Simulation summary

Calculations on a La substitutional on Ba (LaBa) in Ba2PdCuAl6 (R-3m) (1-in-8 replacement) with GAM yield a D(E) averaged from about 0.4 eV below to about 0.4 eV above EF of 0.373 states/eV per atom.
Calculations on Fe5Si (P-3m1) with DFT (r2SCAN) yield a D(E) averaged from about 0.2 eV below to about 0.2 eV above EF of 0.697 states/eV per atom, a spin polarization near the Fermi level of -38.35 % and a maximum local spin moment of 2.562 μB.
Calculations on Nb6Mo5Ru (Immm) with DFT-PBEsol yield a Debye temperature from elastic constants of 415.9 K.
Calculations on Nb3B2 (P4/mbm) with r2SCAN+SOC yield a D(E) averaged from about 0.4 eV below to about 0.4 eV above EF of 0.295 states/eV per atom.
With HSE12, we obtain for CaB2C2(100) surface (I4/mcm) (5.3 Å thick film) a computed band gap of 2.94 eV.
With hybrid DFT (HSE06), we obtain for LaNi4Ge2 (I4/mcm) (remark: doubtful: it includes the strain energy of another functional's geometry) a heat of formation of -0.49 eV atom⁻¹.
With hybrid DFT (HSE06), we obtain for a Sr substitutional on Rb (SrRb) in RbK2Bi (Fm-3m) (1-in-8 replacement) (remark: doubtful) a total spin magnetic moment of the cell of 1 μB.
Calculations on an In substitutional on Ti (InTi) (site 1 of 2) in HfTi2SiC4 (P3m1) (1-in-8 replacement) with DFT (r2SCAN) yield a lattice parameter a of 3.378 Å, a cell parameter along the c axis of 10.71 Å, a ⟨dNN⟩ (dopant site, 4-fold coordination) of 2.213 Å and a relative change in volume per atom of 1.540 %.
With DFT (r2SCAN), we obtain for NiAlGe(110) surface (F-43m) (3.9 Å thick film) an E_surf of 1.45 J/m^2.
Calculations on a Bi substitutional on Zn (BiZn) (site 2 of 3) in Zn3Mo2O9 (P2_1/m) (1-in-6 replacement) with hybrid DFT (HSE06) yield a lattice parameter a of 8.110 Å, a b-axis lattice constant of 7.268 Å, a cell parameter along the c axis of 9.282 Å, a ⟨dNN⟩ (dopant site, 5-fold coordination) of 2.426 Å and a relative change in volume per atom of 9.291 %.
Calculations on the (11-20) surface of VTa2NbC4 (R-3m) (4.6 Å film) with HSE12 yield a work function of 4.05 eV.
Calculations on Zr2Co2Al(100) surface (Immm) (8.0 Å thick film) with DFT (r2SCAN) yield an E_surf of 2.07 J/m^2.
Calculations on Ti2VMo2 (R-3m) with DFT (r2SCAN) yield a lattice parameter a of 4.424 Å and a cell parameter along the c axis of 13.63 Å.
Calculations on Sr4PdAu3Zn4 (Pm) with PET-OMat-S (machine-learned potential) yield an average volume per atom of 24.0 Å³/atom.
With HSEsol, we obtain for a Te substitutional on I (TeI) in a sheet of Ca2MnI6 (1-in-24 replacement) a computed largest gap near EF of 2.537 eV, a computed gap between the highest occupied and lowest unoccupied levels of 1.180 eV, a total spin magnetic moment of the cell of 19 μB and a maximum local spin moment of 4.555 μB.
With GAM, we obtain for TaPtNiCu(100) surface (I-4m2) (5.7 Å thick film) (remark: doubtful: it includes the strain energy of another functional's geometry) an E_surf of 2.44 J/m^2.